DFT results

r²SCAN run on substitutional Mg at the Ru site of the Σ5 (310)[001] symmetric tilt grain boundary in CsCl-type RuAl, one Ru atom replaced by solute per 0.84 nm² of GB, 1.7 Å from the boundary plane (remark: not checked against measurements) finished: ΔE_seg from a substitutional site in bulk RuAl (negative = attractive) = 0.34 eV